First-principles data

intermetallic OsAl in Pm-3m, unsupported Ø 0.83 nm nanowire with [100] axial orientation, made, Al<sub>6</sub>Os<sub>6</sub> per period, 12 atoms in total by r2SCAN meta-GGA (remark: magnetic here, unlike the bulk, perhaps spuriously; functionals differ widely on its moments; its moments gain little, and may vanish with more k-points) -> electronic density of states at the Fermi energy, N(E<sub>F</sub>) 0.732 states/(eV atom)
MgAl2O4 spinel in Fd-3m, Rh on Mg's site by r2SCAN meta-GGA -> Q<sub>Bader</sub>(Rh), q = +3 1.71 e, Q<sub>Bader</sub>(Rh), q = +2 1.54 e, Q<sub>Bader</sub>(Rh), q = +1 1.34 e, Q<sub>Bader</sub>(Rh), q = 0 1.08 e, Q<sub>Bader</sub>(Rh), q = -1 0.57 e, Q<sub>Bader</sub>(Rh), q = -3 -0.78 e
dissociation of adsorbed AlCl3 into adsorbed AlCl2 and Cl on the F-covered, Al-terminated Al3Ta(110) surface (15.1 F nm⁻²), in-plane cell area 1.4 nm² by r2SCAN+rVV10//rev-vdW-DF2 (remark: the same calculation in rev-vdW-DF2 missed its lab check on clean surfaces' barriers; the surface itself rearranges; counts from the reactant's rearranged layer; the search may have missed a lower arrangement of the layer; may include a further rebuilding of the surface; it binds differently on the clean surface) -> ΔE<sub>TS</sub> relative to the clean surface (gas-phase reference for both) 0.38 eV
zinc blende InP in F-43m, Be on the In site (BeIn), charge state -1 by HSE06 (partly with r2SCAN force constants) + T-matrix (remark: not checked against measurements; the defect's scattering is probably a little low; a charged defect's resonance can depend on the cell's size) -> lowest phonon resonance frequency (sharp or broad resonance) in the scattering phase shifts 3.3 THz